DFT (r2SCAN) run on Ni2CuIn (space group P4/mmm) finished: electronic density of states near the Fermi level (within about 0.2 eV) = 0.351 states/eV per atom, mean Fermi velocity ⟨vF⟩ = 4.383 10⁵ m/s, ħω_p (directional average) = 4.504 eV, basal-plane Drude plasma energy ħω_p = 3.882 eV, Drude plasma energy ħω_p along the c axis = 5.543 eV, directionally averaged resistivity–mean free path product = 15.82 10⁻¹⁶ Ω m²
DFT-PBEsol run on Sr₂PtZnN (space group P4/mmm), at the lattice parameters of Sr₂NiZnN (remark: doubtful) finished: electronic density of states near the Fermi level (within about 0.2 eV) = 0.595 states/eV per atom
HSE12 run on CaPd₂Zn₂ (space group I4/mmm) finished: electronic density of states near the Fermi level (within about 0.2 eV) = 0.266 states/eV per atom
hybrid DFT (HSE06) run on VCuZn6 (space group P4/mmm) finished: electronic density of states near the Fermi level (within about 0.2 eV) = 0.304 states/eV per atom, G_VRH = 54.34 GPa, isotropic Young's modulus in the Voigt–Reuss–Hill (VRH) scheme = 139.0 GPa, elastic stiffness coefficient c11 = 190.5 GPa, elastic stiffness coefficient c12 = 38.94 GPa, elastic stiffness coefficient c13 = 86.79 GPa
WC run on ZrNi₂Sb (space group P6₃/mmc) finished: electronic density of states near the Fermi level (within about 0.2 eV) = 0.754 states/eV per atom
rVV10 run on HfSnS₂Te₂ (space group P3m1) finished: electronic density of states near the Fermi level (within about 0.2 eV) = 0.229 states/eV per atom, G_VRH = 16.04 GPa, isotropic Young's modulus in the Voigt–Reuss–Hill (VRH) scheme = 41.30 GPa, elastic stiffness coefficient c11 = 77.87 GPa, elastic stiffness coefficient c12 = 26.01 GPa, elastic stiffness coefficient c13 = 15.33 GPa
DFT (r2SCAN) run on Nb₂Mo₂CN₃ (space group P3m1) finished: electronic density of states near the Fermi level (within about 0.2 eV) = 0.262 states/eV per atom
hybrid DFT (HSE06) run on Hf₂Ti₂C₃ (space group I4/mmm), at the lattice parameters of Hf₂Mo₂C₃ finished: electronic density of states near the Fermi level (within about 0.2 eV) = 0.308 states/eV per atom
HSEsol run on Ga₄N₃As (space group Pmm2) finished: electronic density of states near the Fermi level (within about 0.2 eV) = 0.041 states/eV per atom
DFT (LDA) run on MgAg3 (space group Pmmm) finished: electronic density of states near the Fermi level (within about 0.2 eV) = 0.295 states/eV per atom, mean Fermi velocity ⟨vF⟩ = 10.93 10⁵ m/s
hybrid DFT (HSE06) run on Ag₄Si (space group Cmmm) finished: electronic density of states near the Fermi level (within about 0.2 eV) = 0.310 states/eV per atom
rVV10 run on Ni₂Se (space group Cmcm) finished: electronic density of states near the Fermi level (within about 0.2 eV) = 1.212 states/eV per atom
r2SCAN+SOC run on V₂IrC (space group R3m), under uniaxial strain of +1% in the [112̄0] direction, other dimensions fixed finished: electronic density of states near the Fermi level (within about 0.2 eV) = 0.499 states/eV per atom, mean Fermi velocity ⟨vF⟩ = 3.118 10⁵ m/s
DFT (r2SCAN) run on SrMgLa₂ (space group Pmm2) finished: electronic density of states near the Fermi level (within about 0.2 eV) = 1.125 states/eV per atom, mean Fermi velocity ⟨vF⟩ = 2.769 10⁵ m/s, ħω_p (directional average) = 3.175 eV, directionally averaged resistivity–mean free path product = 18.03 10⁻¹⁶ Ω m²
WC run on CuSc2O (space group R3m) finished: electronic density of states near the Fermi level (within about 0.2 eV) = 0.766 states/eV per atom, mean Fermi velocity ⟨vF⟩ = 2.272 10⁵ m/s
TM run on GaAl₃N₃Sb (space group P3m1) finished: electronic density of states near the Fermi level (within about 0.2 eV) = 0.138 states/eV per atom
optB88-vdW run on rocksalt NbC (space group Fm3̄m), ε_[111] = +2.25%, uniaxial finished: electronic density of states near the Fermi level (within about 0.2 eV) = 0.386 states/eV per atom, mean Fermi velocity ⟨vF⟩ = 7.684 10⁵ m/s, E_strained − E_unstrained = 7.132 meV per atom, stress along the uniaxial loading direction (positive for tension) = 9.137 GPa
DFT (LDA) run on TaCr₂ (space group Fd3̄m) finished: electronic density of states near the Fermi level (within about 0.2 eV) = 1.064 states/eV per atom
DFT-PBEsol run on Zr₂S (space group P6₃/mmc), ε_[0001] = -0.75%, uniaxial finished: electronic density of states near the Fermi level (within about 0.2 eV) = 0.409 states/eV per atom, E_strained − E_unstrained = 0.695 meV per atom, stress along the uniaxial loading direction (positive for tension) = -1.641 GPa
r2SCAN+rVV10 run on Co3InN (space group Pm-3m) finished: electronic density of states near the Fermi level (within about 0.2 eV) = 0.326 states/eV per atom, spin polarization P close to the Fermi level = -48.69 %, highest spin moment of any atom = 1.098 μB
hybrid DFT (HSE06) run on Co₂C (space group Pnnm), under uniaxial strain of +2.4% in the [100] direction, other dimensions fixed finished: electronic density of states near the Fermi level (within about 0.2 eV) = 0.500 states/eV per atom, E_strained − E_unstrained = 6.088 meV per atom, stress along the uniaxial loading direction (positive for tension) = 9.206 GPa
hybrid DFT (HSE06) run on Sn₂GePb₅ (space group Cmm2), biaxially strained by +3% in the (001) plane finished: electronic density of states near the Fermi level (within about 0.2 eV) = 0.157 states/eV per atom, E_strained − E_unstrained = 9.449 meV per atom, mean in-plane stress σ∥ (positive = tensile) = 1.256 GPa
HISS run on TaV2N (space group C2/m) finished: electronic density of states near the Fermi level (within about 0.2 eV) = 0.295 states/eV per atom, mean Fermi velocity ⟨vF⟩ = 4.337 10⁵ m/s
hybrid DFT (HSE06) run on Fe₅As (space group Cmmm) (remark: doubtful: it relaxed to a cell whose proportions differ from the given one's by over 8%) finished: electronic density of states near the Fermi level (within about 0.2 eV) = 0.284 states/eV per atom, spin polarization P close to the Fermi level = -24.69 %, highest spin moment of any atom = 3.165 μB